Simulation summary

| crystal | space group | theory | remark | formation energy per atom [eV atom⁻¹] | experiment |
|---|---|---|---|---|---|
| Sc₅PtNi₄ | No. 123 | WC | doubtful: it includes the strain energy of another functional's geometry | -0.65 | - |
| Ta2WTeS5 | Cm | PET-MAD-S 1.6 (machine-learned potential) | doubtful: it includes the strain energy of another functional's geometry | -0.93 | - |
| Mg₂Ni₁₀AsP₃ | No. 5 | r2SCAN | - | -0.44 | - |
| Au₅Zn₄Ge | No. 123 | r2SCAN | - | -0.11 | - |
| AgAl₃ | No. 129 | HSE06 | doubtful: it includes the strain energy of another functional's geometry | 0.00 | - |
| Au₂Al | No. 62 | PBEsol | - | -0.37 | Au2Al (γ): formation enthalpy = -104.7 kJ/mol |
| BaIn2Ga2 | I4/mmm | r2SCAN | - | -0.51 | - |
| Nb₂RuAl₃ | No. 194 | PBEsol | - | -0.46 | - |
| LiFeHf2O6 | R3 | HSE06 | doubtful: two programs disagree under PBEsol | -2.84 | - |
| Ni₂AgAl₃ | No. 123 | mBEEF | doubtful: it includes the strain energy of another functional's geometry | -0.57 | - |
| Cr7NiMo8B8 | Cm | HSE06 | doubtful: it includes the strain energy of another functional's geometry | 0.03 | - |
| MgScAu₂Si₂ | No. 187 | PBEsol | - | -0.65 | - |
| Ni₇AgAu₄In₄ | No. 215 | PBEsol | - | -0.10 | - |
| LaO2 | Amm2 | LDA | doubtful: it includes the strain energy of another functional's geometry | -3.08 | - |
| MoCuAl2 | P4/mmm | LDA | doubtful: it includes the strain energy of another functional's geometry | -0.23 | - |
| Sn₃Se₄ | No. 166 | OFR2 | doubtful: it includes the strain energy of another functional's geometry | -0.40 | - |